DFT results

Q: What does PBEsol give for TiV2Ge2 (space group P4/mbm, tetragonal)?
A: The mean atomic volume is 14.3 Å³/atom.

Task: estimate the r2SCAN result for a neutral cobalt-on-silicon antisite in TaCoSi (space group Pnma, orthorhombic) (24-atom cell, from the pure elements).
Answer: E_f 2.61 eV

Task: estimate the HSE06 result for CaMg3Ge8O20 (space group Pm, monoclinic) (remark: doubtful: it includes the strain energy of another functional's geometry).
Answer: ΔE_mix vs. Pbam CaGe2O5 and Pbam MgGe2O5 5.044 meV per atom

Q: What does PBEsol give for Ca4Cu6AlInSn8 (space group I-42m, tetragonal)?
A: The formation energy from the elements is -0.34 eV per atom.

Q: What does r2SCAN+SOC give for a substitutional bromine impurity at the selenium site (next to 1 Ta and 2 W) in a sheet of TaWS2Se2 (1 in 12) (remark: doubtful)?
A: The electron work function is 5.77 eV.

Task: estimate the r2SCAN result for Rb2ReCl6 (space group Fm-3m, cubic) (remark: not the ground state).
Answer: formation energy from the elements -1.62 eV per atom

Q: What does r2SCAN give for inverse spinel nickel cobaltite (space group Imma, orthorhombic)?
A: The mean density of states in a window of roughly ±0.4 eV centred on E_F is 0.390 states/eV per atom, the spin polarization near the Fermi level is 32.30 % and the largest single-site spin moment (m_max) is 2.388 μB.

Q: What does r2SCAN give for the Hf3Zr2C2N3 (110) surface (space group I4mm, tetragonal) (4.6 Å film)?
A: The mean density of states in a window of roughly ±0.2 eV centred on E_F is 0.397 states/eV per atom.

Task: estimate the r2SCAN result for the WMoGe2 (11-20) surface (space group P-6m2, hexagonal) (7.9 Å film).
Answer: ⟨d_NN⟩ 2.516 Å, slab thickness d between the centres of the outermost atoms 7.334 Å and shortest interatomic distance 2.381 Å

Task: estimate the vdW-DF2 result for a neutral magnesium vacancy (next to 3 S and 1 Se) in Mg3Cd5S6Se2 (space group Cm, monoclinic) (32-atom cell, from the pure elements) (remark: doubtful: it includes the strain energy of another functional's geometry).
Answer: E_f 5.15 eV

Q: What does HSE06 give for Si substituting for Al (next to 4 P) in Al4P3As (space group P-4m2) (1 in 16)?
A: The calculated widest gap in the density of states around E_F is 1.928 eV and the calculated gap between the highest occupied and lowest unoccupied levels is 0.000 eV.

Q: What does r2SCAN give for a neutral aluminum vacancy in Ta3Ru2Al (space group P4/mmm, tetragonal) (24-atom cell, from the pure elements)?
A: The E_f is 2.97 eV.

Q: What does HSE06 give for a neutral Si-on-Ge antisite (site 2 of 6) in Ge11Si (space group P1) (36-atom cell)?
A: The calculated widest gap in the density of states around E_F is 0.804 eV and the calculated gap between the highest occupied and lowest unoccupied levels is 0.804 eV.

Q: What does r2SCAN give for the Ti2In2N (11-20) surface (space group R-3m, rhombohedral) (7.8 Å film)?
A: The surface energy per unit area is 1.35 J m⁻².

Task: estimate the OFR2 result for the (100) surface of SrZn3 (space group Pmmn) (8.6 Å film).
Answer: mean density of states in a window of roughly ±0.2 eV centred on E_F 0.575 states/eV per atom

Q: What does PBEsol give for the ZrBi (101) surface (space group P4/nmm, tetragonal) (13.4 Å film)?
A: The surface energy per unit area is 1.20 J m⁻².